Calculated properties

Compound  Space group  Theory  Calculated band gap [eV]
BaCs2O2  R-3m, No. 166  HSE06  2.3